First-principles data

HSE06 + SOC gives electrons in tetragonal ordered Hg$_{0.5}$Zn$_{0.5}$Se in I$\bar{4}$2d a highest power factor over relaxation time (300 K) of 1.1 ×10¹⁰ W/(m K² s), a highest power factor over relaxation time (600 K) of 3.0 ×10¹⁰ W/(m K² s) and a highest power factor over relaxation time (900 K) of 5.4 ×10¹⁰ W/(m K² s).
r2SCAN + SOC gives electrons in tetragonal BaCuTeF in P4/nmm a highest power factor over relaxation time (300 K) of 3.5 ×10¹⁰ W/(m K² s), a highest power factor over relaxation time (600 K) of 9.4 ×10¹⁰ W/(m K² s) and a highest power factor over relaxation time (900 K) of 15 ×10¹⁰ W/(m K² s).
r2SCAN + SOC predicts that holes in monoclinic bismuth pyrotitanate in C2/m has a highest power factor over relaxation time (300 K) of 9.9 ×10¹⁰ W/(m K² s), a highest power factor over relaxation time (600 K) of 22 ×10¹⁰ W/(m K² s) and a highest power factor over relaxation time (900 K) of 29 ×10¹⁰ W/(m K² s).
HSE06 + SOC predicts that electrons in orthorhombic La$_{4}$NiO$_{8}$ in Cmmm has a highest power factor over relaxation time (300 K) of 9.4 ×10¹⁰ W/(m K² s), a highest power factor over relaxation time (600 K) of 14 ×10¹⁰ W/(m K² s) and a highest power factor over relaxation time (900 K) of 14 ×10¹⁰ W/(m K² s).